First-principles data

- CaAu4Cd2 (space group I4/mmm): r²SCAN quadrupole coupling size (Au) 151 MHz, highest NQR line (Au) 78.4 MHz, field gradient Vzz (Cd) -0.81 ×10²¹ V/m²
- FeV2S4 (space group C2/m): r2SCAN with spin–orbit coupling orbital moments (spins along [0.43 0 1], Fe) 0.064 μB, orbital moments (spins along [0.43 0 1], V) -0.024 μB
- orthorhombic V2O5 (space group Pnma, #62), Mo-for-vanadium substitution, 4c position, (x, y, z) = (0.37, 0.25, 0.02), μi fixed by equilibrium with the crystal's decomposition products: r2SCAN+rVV10 with HSE06 band edges formation energy with Fermi level at valence band top (charge +1) -2.21 eV, formation energy with Fermi level at valence band top (charge 0) 0.51 eV, formation energy with Fermi level at valence band top (charge -1) 4.91 eV
- tetragonal CrRhPt (space group I4mm, #107): r²SCAN field gradient Vzz (Pt) 9.38 ×10²¹ V/m², field gradient's asymmetry (Pt) 0.16
- RbCl2F8 (space group C2/m): r²SCAN distance to the next valence band of its spin 0.13 eV
- tetragonal Rb3OsH7 (space group P42/mnm, #136), recoil-free γ-ray resonance absorption by osmium-189: r²SCAN quadrupole coupling (Os) -9.83 mm/s, field gradient Vzz (Os) -13.8 ×10²¹ V/m², field gradient's asymmetry (Os) 0.48
- orthorhombic ScCo2Al (space group Pmma, #51): r2SCAN with spin–orbit coupling magnetic anisotropy constant 1.15 MJ/m³, magnetic anisotropy energy 0.22 meV per magnetic atom, magnetic anisotropy field 5.2 T, magnetic hardness parameter 2.17, bound on the energy product 61 kJ/m³
- SrLaAgTe2S (space group Cmcm): HSE06 with spin–orbit coupling undoped carriers of each sign (600 K) 6.9e+13 per cm³
- P63/mmc Zr2InN(0001) on Fd-3m Si(111): r2SCAN+rVV10 interface dipole 0.20 eV
- amorphous W79Ta21: r²SCAN (remark: a learned potential made the glass; the density missed its lab check) Young's modulus 180.208 GPa
- BaYCuSe3 (space group Cmcm): GW (G0W0@r2SCAN) computed least direct gap 2.40 eV, computed band gap with spin-orbit coupling 2.08 eV, computed least direct gap with spin-orbit coupling 2.36 eV
- trigonal CaCrIrO6 (space group P-31c, #163): r²SCAN field gradient Vzz (Ir) 8.36 ×10²¹ V/m², field gradient's asymmetry (Ir) 0.85, quadrupole coupling size (Ir) 165 MHz, highest NQR line (Ir) 91.8 MHz